Computed values

HSE run on Pb1 S2 (space group #205) finished: E_f = -0.32 eV/atom